Tl2Ca3Cl8 [C2/m] / HSE06 / theoretical smallest direct gap 5.70 eV / theoretical band gap including spin-orbit coupling 5.29 eV